Calculations on BH₃ on fluorinated α-Al₂O₃(0001), bridging F density 15.3 × 10¹⁴ cm⁻² (associative (non-dissociative) adsorption at 0.73 nm⁻²) with r²SCAN+rVV10 yield a shortest non-bonded adsorbate B to surface F distance of 2.31 Å and a largest Δr(B–H) upon adsorption of 0.002 Å.
With PBE0-D3(BJ), we obtain for gaseous AgEt a μ of 1.59 D, a HOMO level of -5.89 eV, a theoretical ΔE_HOMO-LUMO of 4.08 eV, a ZPVE of 167.7 kJ/mol, a S°(298 K) of 296 J/(mol K) and a harmonic wavenumber of the strongest infrared band of 1138 cm⁻¹.
Calculations on V_O–2H complex near the interface of a-Al₂O₃ on a-InGa₃Zn₂O₈ (in the amorphous InGa₃Zn₂O₈, 0.3 Å away from interface 1) with r²SCAN (remark: one site in one model; includes a wider rearrangement of the stack; a lower structure may be missing; the passivant doesn't stay bonded at the defect; a nearby site is lower; a lower state of another sort isn't counted; an unsure charge correction; its depth differs with its charge; not checked against measurements) yield a reaction energy for defect passivation using H₂ molecules as source or sink of atoms, Fermi level at the middle of the amorphous InGa₃Zn₂O₈ band gap (exothermic negative) of -1.25 eV.
With rev-vdW-DF2, we obtain for the Sb_Si defect in the topmost plane of the Si-terminated (111) surface of NiSi₂ a vertical offset of Sb above the highest atoms of the clean substrate of 0.59 Å, a Sb off-centering distance of 0.59 Å, a shortest Sb–Ni distance of 2.60 Å, a shortest Sb–Si distance of 2.99 Å, a Bader charge on Sb of 0.29 e and a Δr_max (host atoms) of 0.03 Å.
With rev-vdW-DF2, we obtain for CH₃C(CH₂)CH₃ on the Al/Rh-terminated (110) surface of RhAl (remark: this method missed its lab check) an adsorption energy ΔE_ads (exothermic negative) of -0.93 eV and an E_form using CH₄ gas and H₂ gas as references of 2.37 eV.
With PBE0-D3(BJ)//ωB97X-D3(BJ), we obtain for gaseous CH3CHFCH3 (name: 2-fluoropropane) a vertical ionization energy of 11.60 eV and an adiabatic ionization potential of 10.66 eV.
Calculations on Bi-substituted polar orthorhombic ZrO₂ with Bi on 18.8% of cation sites and 4.69% of the O sites vacant to compensate it (0 GPa, Zr₂₆Bi₆O₆₁ quasirandom supercell, single configuration, single domain, 1-axis on the long axis, 3-axis on the polarization vector as defined from cubic fluorite) with r²SCAN (remark: not checked against measurements; a more distorted form of the stress-free polar phase is lower) yield a C11 of 254 GPa, a C22 of 268 GPa, a C33 of 302 GPa, a C23 of 112 GPa, a C13 of 81 GPa and a C12 of 96 GPa.
Calculations on adsorbed Mo(CO)₆ on Mo(110) with preadsorbed H at 11.4 atoms/nm² (cell cross-section 1.75 nm^2) with RPBE//rev-vdW-DF2 (remark: the same calculation in rev-vdW-DF2 missed its lab check on clean surfaces) yield an adsorption energy ΔE_ads (exothermic negative) of -1.01 eV and a shift in adsorption energy vs. the clean surface (positive if weaker) of 1.04 eV.
With rev-vdW-DF2//r²SCAN+rVV10, we obtain for the reaction O-H* + Ru(tmm)(CO)3 → O-Ru(CO)3(tmm·H)* (Ru(tmm)(CO)3 = tricarbonyl(trimethylenemethane)ruthenium) at a full inhibitor layer of (dimethylamino)trimethylsilane (bound by SiMe3(NMe2) + H* → SiC3H9* + C2H7N; 3.9 per nm²) on a-Ta₂O₅ (4.7 OH/nm²) (simulation cell cross-section 1.27 nm²) (remark: not checked against measurements; a structure isn't fully relaxed; from a constrained structure, not a true saddle; one patch of a glass that a learned potential made; the slab has a lower form) a transition-state level, with the zero of energy at the separated reactants of 5.85 eV, a barrier height measured from the adsorbed state of 6.33 eV and an ETS(inhibited) − ETS(uninhibited), each at its best site of 5.51 eV.
With r²SCAN, we obtain for an extra H atom in amorphous WN (mean over cells, most stable site half filled in equilibrium with ideal H2 gas) (remark: not checked against measurements; a learned potential made the glass) a log₁₀(P_gas/1 bar) at T = 25 °C of -0.7, a log₁₀(P_gas/1 bar) at T = 100 °C of 0.8 and a log₁₀(P_gas/1 bar) at T = 400 °C of 3.6.
Calculations on N on O's site in amorphous In-Ga-Zn oxide (In:Ga:Zn = 5:1:6) (at an O site originally bonded to Zn at 2.02 Å, Zn at 2.03 Å, In at 2.17 Å, In at 2.19 Å) with HISS (remark: a learned potential made the glass; not checked against measurements, and a related check on crystals missed; one site in one model) yield a V_O filling energy per ½N₂ (charge 0 vacant, -1 occupied, εF at the CBM, negative if energy is released) of 0.14 eV and a V_O filling energy per ½N₂ (charge +2 vacant, -1 occupied, εF at the CBM, negative if energy is released) of 0.30 eV.
With r²SCAN+rVV10, we obtain for the reaction Ru(tmm)(CO)3 → C7H5O3Ru* + H* (by C-H scission; Ru(tmm)(CO)3 = tricarbonyl(trimethylenemethane)ruthenium) at a full inhibitor layer of ethanethiol (bound by EtSH → C2H5S* + ½ H2; 6.3 per nm²), less one molecule per cell, on Ru (0001), bare (simulation cell cross-section 1.57 nm²) (remark: an unconfirmed saddle; the inhibitors move aside, over an unknown barrier) a r‡(C–H) for the reacting atoms of 1.71 Å, a r‡(H–Ru) for the reacting atoms of 1.63 Å and a r‡(C–Ru) for the reacting atoms of 2.18 Å.
Calculations on the reaction CH3C(CH3)(O)NC(CH3)N* → CH3C(CH3)O* + CH3C(N)N* on Cu(111) with rev-vdW-DF2 (remark: this method missed its lab check; the top lies below the separated reactants or products) yield an activation energy (Ea) relative to the adsorbed reactant state of 0.97 eV.
Calculations on a regular O atom near the interface of amorphous SiO2 on amorphous InGaZnO4 (4.3 Å into the amorphous InGaZnO4 from interface 2, total charge +1, reaction: O-H → H on another O, sought towards the channel's middle) with r²SCAN + transition-state theory with a kT/h prefactor (remark: one path at one site in one model; not checked against measurements) yield a log₁₀ of the forward reaction rate (s⁻¹) including zero-point energy at 125 °C of 9.7 and a log₁₀ of the forward reaction rate (s⁻¹) including zero-point energy at 400 °C of 11.3.
With ωB97M-V//ωB97X-D3(BJ), we obtain for gaseous RhH2F (name: fluorodihydridorhodium) (remark: not checked against measurements; a species has a lower, rearranged form) a vertical ionization energy of 10.07 eV, an EA (vertical) of 0.96 eV and an EA_adiab of 2.21 eV.
Calculations on V_O near the Al₂O₃/Al₀.₂₅Ga₀.₇₅N(0001) interface (z = 0.8 Å into the a-Al₂O₃ from interface 1, Al₀.₂₅Ga₀.₇₅N Ga face (0001) against amorphous Al₂O₃, coordinated by 2 Al and 1 Ga) with r²SCAN (remark: one site in one model; a nearby site is lower; a lower state of another sort isn't counted; a lower structure may be missing; the same calculation in HSE06 missed its lab check) yield a U_eff (q = +1) of -0.02 eV.
Calculations on the reaction TiCl4* + SiI3* → TiCl3* + SiClI3* on Si-terminated C49-TiSi2(021) (axes a < c < b) with harmonic transition-state theory on rev-vdW-DF2 (remark: this method missed its lab check on barriers; the surface itself rearranges; close to its periodic image, so may depend on the cell's size; DFT didn't follow the whole path) yield a common logarithm of the rate constant of the back reaction in s⁻¹ per site, at 300 °C and unit coverages of 12.5.
With rev-vdW-DF2, we obtain for solid Hf(C7H7)(C5H5) (C7H7 has SMILES C1=CC=C[CH-]C=C1) (molecular crystal, space group Pnma, 4 formula units per primitive cell, hypothetical packing copied from the Zr analogue) (remark: this method missed its lab check on differences between like compounds; probably too high, as the crystal has no thermal expansion or disorder; a very soft mode may overstate the entropy and pressure) a molar entropy of sublimation at T = 298 K and p = 1 bar of 191 J/(mol K).
With r²SCAN-D4/SMD//B3LYP-D4 with no outer waters, we obtain for the aqueous equilibrium [NbOF3(H2O)2] + HF ⇌ [NbF4(OH)(H2O)] + H2O (remark: not checked against measurements, and ωB97M-V/SMD's mean absolute error on binding constants is 8.1 log units) a log Keq at 25 °C of 3.8.
Calculations on a Cl atom (in Cl3Si; bonded to Si, and to Ir of the surface) of reacted Si2Cl6 (split into Cl2Si (on Ir and O), Cl3OSi (with O from the slab, on Ir) and Cl (on Ir)) on (111) surface of iridium with 25% of its fcc hollows occupied by oxygen in a 2×2 superstructure (surface coverage 0.98 nm⁻²) with PBEsol ΔSCF on r²SCAN+rVV10 geometries (remark: its lab check passed, but had no case like this; other products may be lower) yield a Cl 2p3/2 core-level binding energy relative to EF (calibrated against one experimental peak) of 199.57 eV.
With HSE06 ΔSCF on r²SCAN+rVV10 geometries, we obtain for a Hf atom (in C6H17HfN2O; bonded to 2 N and O, and to 2 O of the surface) of the adsorbed product of the step O-Hf(NEtMe)3* + H2O → O-Hf(NEtMe)2(OH)* + HNEtMe (earlier: Hf(NEtMe)4 binds at O-H and loses NEtMe as HNEtMe) on hydroxylated monoclinic HfO2(-111), with 2.3 terminal OH and 2.3 bridging OH per nm² (coverage 0.76 per nm²) (remark: not checked against measurements; the product may have lower forms; less sure for a transition metal in a compound) a chemical shift of the Hf 4f7/2 binding energy relative to hafnium bonded to 4 nitrogen atoms in gaseous tetrakis(ethylmethylamido)hafnium of 0.67 eV.
With ωB97M-V/SMD//B3LYP-D4, we obtain for the aqueous cleavage of the Hf-O bond of Hf(OH)3-OSi(OH)3 (a cluster model of a silicate of Hf) by H3PO4 (3 further explicit waters, etchant at 1 mol/L, a path on which the metal first binds the new group) (remark: this method missed its lab check; in ωB97M-V/SMD it lies below a neighboring minimum, so is no barrier from that side; includes the metal's uptake of water; the metal may hold too few waters; forms with a further bridge, which can be much lower, were left out) a ΔG(separated reactants → TS2) at 25 °C (H transfer) of -67.4 kJ/mol.
With ωB97M-V//ωB97X-D3(BJ), we obtain for the reaction SiH₃(NiPr₂)(g) + e⁻ → SiH₃⁻(g) + NiPr₂(g) (remark: not checked against measurements) a thermodynamic threshold energy at 0 K of 2.34 eV.
With r²SCAN on r²SCAN+rVV10 geometries, we obtain for a Mo atom (bonded to 2 O and 2 Cl, and to O of the surface) of intact adsorbed MoO2Cl2 on Si₀.₅Ge₀.₅(100) with OH and H coadsorbed at the Si and Ge sites, respectively, of every dimer, on alternate sides of the row (surface coverage 0.82 nm⁻²) (remark: one random arrangement of the alloy; at best metastable, as a reacted form is lower; less sure, as electrons probably drifted into a level that the hole pulls down) a Q_Bader of Mo (final state, incl. core-hole charge) of 2.10 e and a change in adsorbate Bader electron population from the ground state to the core-hole state (overestimates electron transfer) of 0.73.
With transition-state theory on PBE0-D3(BJ), we obtain for the gas-phase reaction P(tBu)3 → PH(tBu)2 + Me2C=CH2 (remark: not checked against measurements) a log10 k∞ (s⁻¹) at 200 °C of -15.0, a log10 k∞ (s⁻¹) at 300 °C of -9.9 and a log10 k∞ (s⁻¹) at 400 °C of -6.3.
Calculations on Gd- and F-doped o-Hf₀.₅Zr₀.₅O₂ (Pca2₁), Gd on 3.12% of cation sites and F on 1.56% of anion sites (no applied stress, one quasirandom Zr₁₆Hf₁₅GdO₆₃F supercell, lowest-energy route found for polarity inversion of 32 f.u., path unconstrained) with GGA-PBEsol (remark: not checked against measurements) yield a polarization reversal barrier of 54.1 meV per formula unit.
Calculations on a C atom (in C5H13O2Si; bonded to 3 H and O; 2.1 Å above the adsorbate-free surface's top heavy atom) of the adsorbed product of the step N-H* + Si(nPr)(OMe)3 → N-Si(nPr)(OMe)2* + MeOH on NH₂- and NH-covered beta-phase Si₃N₄(0001) (6.0 and 6.0 per nm², respectively) (surface coverage 0.67 nm⁻²) with r²SCAN+rVV10 (remark: the product may have lower forms) yield a distance from C to its nearest bonded H neighbour of 1.09 Å, a maximum C–H bond length of 1.10 Å and a d(C–O) of 1.42 Å.
Calculations on tetragonal P42/nmc Hf₀.₅Zr₀.₅O₂ with Ga substituting 6.25% of the cation sites and charge-compensating vacancies on 1.56% of the O sites (epitaxial constraint: polar phase (111), biaxial strain +2%, orientation of lowest energy for this phase, 1 SQS, Hf₁₅Zr₁₅Ga₂O₆₃) with HSE06 on r²SCAN+rVV10 geometries (remark: not checked against measurements; the tetragonal cell is distorted, and is tetragonal only on average) yield a theoretical Eg (counting any defect levels) of 5.66 eV.
Calculations on one H2 molecule on free-standing graphene with a divacancy whose 4 rim atoms are replaced by N (in its physisorption well) with r²SCAN+rVV10 (remark: the molecule can also react with the sheet) yield an out-of-plane distance of the mass center from the middle plane of the sheet of 2.36 Å, an in-plane c.m. offset from the middle of the defect of 0.31 Å, an acute angle between the molecule's axis and the sheet's normal of 15 degrees, a molecular Bader charge of 0.00 e, a d_min(H_mol–N_sheet) of 2.76 Å and a d_min(H_mol–C_sheet) of 3.18 Å.
With transition-state theory on HSE06-D3(BJ)//r²SCAN+rVV10, we obtain for MoCl5 adsorbed on a full inhibitor layer of pivalic acid (bound by tBuCOOH + OH* → C5H9O2* + H2O; 2.8 per nm²) on a-SiO₂ (4.1 OH/nm²) (simulation cell cross-section 1.45 nm²) (remark: not checked against measurements; one patch of a glass that a learned potential made; the slab has a lower form; with estimated vibrations) an activation energy of non-dissociative desorption at 400 °C (Arrhenius) of 0.91 eV, a lg(k_des/s⁻¹), molecular desorption, T = 250 °C of 8.8, a lg(k_des/s⁻¹), molecular desorption, T = 400 °C of 10.8 and a lg(k_des/s⁻¹), molecular desorption, T = 550 °C of 12.0.
Calculations on the gas-phase electron-impact dissociative ionization e + ScH₂(OH) → ScH(OH)⁺ + H + 2e with B2GP-PLYP-D3(BJ)//ωB97X-D3(BJ) (remark: not checked against measurements) yield a thermodynamic threshold energy at 0 K of 9.34 eV.
With GGA-PBEsol, we obtain for wurtzite AlN with Zn on 8.33% of the cation sites and Zr on 8.33% of the cation sites ((0001) film at -3% biaxial strain, one quasi-random Al40Zn4Zr4N48 cell, single domain) (remark: not checked against measurements) a C11 of 374 GPa, a C12 of 175 GPa, a C13 of 124 GPa, a C33 of 372 GPa and a C44 of 78 GPa.